First-principles data

Calculations on RbKMn2F6 [I-42m] with PET-OMat-S+D3(BJ) (machine-learned potential) (remark: not the ground state) yield a cell volume per atom of 15.5 Å^3/atom.
With N12-SX, we obtain for a (100)-oriented film of PtSiS (approx. thickness 9 Å, O instead of the outermost S) a calculated minimum direct band gap of 0.990 eV.
Calculations on Sr2BiI [R-3m] with HSE06 yield a calculated minimum direct band gap of 1.603 eV.
With HSE06, we obtain for a neutral Ti vacancy (next to 4 Bi and 8 Ti) in Ti$_{7}$Bi [I4/mmm] (Bi-rich environment, 32 atoms per supercell) (remark: doubtful: it includes the strain energy of another functional's geometry) an E$_{form}$ of 0.64 eV.
With r2SCAN-L, we obtain for Cu substituting for Mg in Mg2AuAg [P4/mmm] (1 in 16) (remark: doubtful: it includes the strain energy of another functional's geometry) a substitutional energy of 0.83 eV.
With r2SCAN, we obtain for Au on the Cd site (site 1 of 7) in ordered Cd$_{0.875}$Hg$_{0.125}$Se$_{0.875}$Te$_{0.125}$ [P3m1] (1/21 substitution) a cell parameter a of 4.364 angstrom, a c-axis length of 28.67 angstrom, an average distance from the impurity site to the 4 nearest atoms of 2.609 angstrom and a relative change in mean atomic volume of -0.605 %.
With r2SCAN, we obtain for a neutral N vacancy (site 2 of 5) in Hf3ZrTiN5 [R3m] (40-atom cell) a mean outward NN displacement Δr around the defect of 0.014 angstrom and a largest displacement of a host atom of 0.045 angstrom.
Calculations on a neutral Ti vacancy (site 3 of 3) in Ti$_{3}$V$_{2}$CN$_{4}$ [I4mm] (periodic cell with 50 atoms) with PBEsol yield a density of states N(E) averaged over approximately E$_{F}$ ± 0.4 eV of 0.494 states/eV per atom.
With PBEsol, we obtain for In$_{8}$GaSn$_{6}$ [R$\bar{3}$] an E$_{f}$ of 0.03 eV per atom.
With PBEsol, we obtain for Gd$_{2}$Pd$_{6}$In [P$\bar{3}$m1] a cell parameter a of 5.662 angstrom, a c-axis length of 6.003 angstrom, a density ρ of 10.64 g/cm3, a mean nearest-neighbour (NN) spacing of 2.671 angstrom and an average nearest-neighbor distance around Gd (CN = 15) of 3.221 angstrom.
With LC-ωPBE, we obtain for Be2Ge2PAs3 [C2] a calculated max. energy gap near E$_{F}$ of 5.700 eV and a calculated E$_{gap}$ (HOMO-LUMO) of 5.700 eV.
With PBEsol, we obtain for ordered KRhSe$_{1.5}$S$_{0.5}$ [Cm] a calculated energy gap of 0.79 eV.
With PET-OMat-S (machine-learned potential), we obtain for Au substituting for Ni (site 1 of 3) in Cr3Ni5 [Cmmm] (1 in 20) a substitutional energy of 0.64 eV.
With PBEsol, we obtain for Hf on the Zr site (6-fold site) in Zr$_{10}$FeSb$_{5}$ [C2] (1/20 substitution) a cell parameter a of 12.32 angstrom, a cell length b of 11.05 angstrom, a c-axis length of 5.463 angstrom, an average distance from the impurity site to the 6 nearest atoms of 2.845 angstrom and a relative change in mean atomic volume of -0.141 %.
With r2SCAN+D3(BJ), we obtain for In2GaBP4 [Pmm2] (remark: doubtful: it includes the strain energy of another functional's geometry) an E$_{f}$ of -0.21 eV per atom.
With r2SCAN, we obtain for a neutral Ti vacancy in TiCrAl$_{6}$ [P4/mmm] (pure-element reservoirs, 32-atom supercell) an E$_{form}$ of 2.71 eV.
Calculations on W4SiSe7 [Cm] (far pair) with HSE06 (remark: doubtful: the moment doesn't fit the electron count, so bands are partly filled on this k-mesh) yield a calculated E$_{gap}$ (HOMO-LUMO) of 0.000 eV, a M$_{tot}$ per cell of 2.498 μB and a maximum local spin moment of 0.251 μB.
Calculations on a (101)-oriented surface of SrRh$_{2}$As$_{2}$ [I4/mmm] (7.6 Å thick layer) with r2SCAN+SOC yield a work function Φ of 4.00 eV.
With r2SCAN+SOC, we obtain for Pb on the Sn site in La$_{9}$AlSn$_{2}$ [P4/mmm] (1/4 substitution) a substitutional energy of 0.22 eV.
Calculations on CuI$_{2}$Br [P2$_{1}$/m] with PBEsol (remark: without LO-TO splitting) yield a top zone-centre optical mode of 168 cm⁻¹.
Calculations on Rb$_{2}$MgI$_{4}$ [I4/mmm] with r2SCAN+rVV10 yield a cell volume per atom of 42.7 Å^3/atom.
Calculations on Ag on the Cu site in La$_{2}$CoCuC [P4/mmm] (1/6 substitution) with PET-MAD-S 1.6 (machine-learned potential) yield a substitutional energy of -0.42 eV.
With PBEsol, we obtain for the (11-20) surface of PtCu2 [P-3m1] (6.7 Å film) a surface energy γ of 2.09 J/m^2.
With r2SCAN+D3(BJ), we obtain for a (001)-oriented surface of ordered Sr$_{0.7}$Ca$_{0.3}$ [P$\bar{1}$] (10.2 Å thick layer) a calculated energy gap of 0.00 eV.